DFT results

With r2SCAN, we obtain for the (010) surface of Er3GaS6 (space group Pnnm, no. 58) (remark: may be polar) a γ_surf of 1.07 J/m². With r2SCAN, we obtain for Ni2TiSi (space group P6_3/mmc, no. 194) (face: (0 0 1)) a surface energy of the most stable (001) termination of 2.31 J/m². Calculations on Hf3Zr6O (space group Cmc2_1, no. 36) with r2SCAN yield a cell volume per atom of 21.1 Å^3/atom. With the study of adsorption in the RPA (on RPBE's orbitals and structures), we obtain for the (0001) surface of TaRu7 (space group P-6m2) an E_top − E_other for CO (RPA, most favorable other site) of -0.11 eV. With r2SCAN, we obtain for a nitrogen interstitial defect (N(i)) in HfTaC (space group Pnma, no. 62) a binding energy for single-N insertion of 2.90 eV, a lattice volume expansion due to a single nitrogen interstitial of 0.7 Å³ and a change in total magnetization of the cell upon insertion of one N atom of 0.00 μ_B. Calculations on a zinc interstitial defect (Zn(i)) in delta-strontium metasilicate with r2SCAN yield a binding energy for single-Zn insertion of -2.89 eV, a voltage on addition of one Zn atom of -1.44 V, a lattice volume expansion due to a single zinc interstitial of 20.5 Å³ and a change in total magnetization of the cell upon insertion of one Zn atom of 0.00 μ_B. With G₀W₀@r2SCAN (with r2SCAN's spin-orbit coupling added), we obtain for skutterudite Rh2Ge3S3 a calculated E_g^dir (G0W0+SOC) of 1.43 eV and a calculated minimum direct gap minus fundamental gap from G0W0 with spin-orbit coupling of 0.26 eV. Calculations on calcium gallate (CaGa2O4) (space group Pna2_1, no. 33) with r2SCAN yield a mass per unit volume of 4.44 g/cc, a formation energy ΔE_cp relative to the most competing phases of -2 meV/atom and a cohesive energy of 5.19 eV atom⁻¹. Calculations on Cs4K2Au (space group I4/mmm, no. 139) with r2SCAN yield a mass per unit volume of 2.04 g/cc, a formation energy ΔE_cp relative to the most competing phases of 38 meV/atom, a cohesive energy of 1.20 eV atom⁻¹ and a density of states at the Fermi energy of 0.87 per eV per atom. Calculations on As2Se5 (space group Fdd2) with r2SCAN+rVV10 yield a net magnetic moment μ of 0.00 Bohr magnetons per atom. Calculations on Fe8N (space group I4/mmm, no. 139) with r2SCAN yield a cell volume per atom of 11.2 Å^3/atom. Calculations on the (110) surface of lithium thioantimonate (Li3SbS4) (space group Pmn2_1, no. 31) with r2SCAN yield a γ_surf of 0.25 J/m². With r2SCAN, we obtain for the (012) surface of Sm2Pd5Cu5 (space group Pmmm, no. 47) a γ_surf of 1.59 J/m². Calculations on La4RhTe3 (space group P2/c) with r2SCAN+rVV10 (remark: the magnetic order is undecided) yield a net magnetic moment μ of 0.12 Bohr magnetons per atom. With r2SCAN, we obtain for Mo2NiP (space group C2/m, no. 12) a net magnetic moment μ of 0.00 Bohr magnetons per atom. With HSE06+D3, we obtain for Ca2SeI2 (space group R-3m) a ΔH_f of -2.02 eV atom⁻¹. With r2SCAN+rVV10, we obtain for GdIrCu (space group Imma, no. 74) a cell volume per atom of 16.9 Å^3/atom. Calculations on the (010) surface of Ag2CdSnTe3S (space group Cm) with r2SCAN (remark: on (010), C next to Cd, H to S) yield a r2SCAN dissociative adsorption energy of CH4 (adjacent fragments) of 1.65 eV. With r2SCAN, we obtain for CaEu4O5 (space group I4/m, no. 87) a mass per unit volume of 7.71 g/cc, a formation energy ΔE_cp relative to the most competing phases of 24 meV/atom, a cohesive energy of 5.55 eV atom⁻¹ and a density of states at the Fermi energy of 0.40 per eV per atom. With G₀W₀@r2SCAN, we obtain for Ba3Sn2 (space group P4_32_12, no. 96) (start: r²SCAN) a lowest direct r2SCAN+G0W0 bandgap of 0.91 eV and a ΔE_g (direct minus fundamental, G0W0 from r²SCAN) of 0.13 eV. With r2SCAN+rVV10, we obtain for CdSnBi2 (space group I-42d, no. 122) a mass per unit volume of 7.18 g/cc, a formation energy ΔE_cp relative to the most competing phases of 82 meV/atom, a cohesive energy of 2.39 eV atom⁻¹ and a density of states at the Fermi energy of 0.04 per eV per atom. Calculations on CuMg8Al15O32 (space group R-3m, no. 166) with r2SCAN yield a mass per unit volume of 3.67 g/cc, a formation energy ΔE_cp relative to the most competing phases of 1 meV/atom and a cohesive energy of 6.03 eV atom⁻¹. With phonons at Γ and the response to a field (r2SCAN+rVV10), we obtain for GeSb4Se8 (space group F-43m, no. 216) (temperature: 300, carriers: electrons, doping: 19) a total (electronic + ionic) dielectric constant passed to AMSET of 23.3 and an effective polar optical phonon energy ħω_po of 18 meV. Calculations on CaBiS2I (space group C2/m) with HSE06 yield a ΔH_f of -1.18 eV atom⁻¹.